{"formula": "InP", "sg": "P42/mnm", "xc": "HSE06", "hole eff. mass (directional harmonic avg.) [m₀]": 0.254, "lab value": "InP (zincblende, F-43m): hole mass 0.6 m_e"}
{"formula": "AcHFI", "sg": "R3m, #160", "xc": "rVV10", "hole eff. mass (directional harmonic avg.) [m₀]": 0.880, "polycrystalline shear modulus in the Voigt-Reuss-Hill approximation [GPa]": 20.35, "polycrystalline Young's modulus (Hill) [GPa]": 53.07, "elastic constant C11 [GPa]": 107.5, "elastic constant C12 [GPa]": 29.48, "elastic constant C13 [GPa]": 12.73}
{"formula": "Ti2Ru3Bi2", "sg": "R3m, #160", "xc": "GLLB-SC", "hole eff. mass (directional harmonic avg.) [m₀]": 0.476}
{"formula": "ordered CuAl0.5Ga0.5O2", "sg": "P-3m1, #164", "case": "superlattice, 1/1 stacking", "xc": "PBEsol", "remark": "doubtful: two programs disagree under PBEsol", "hole eff. mass (directional harmonic avg.) [m₀]": 2.877}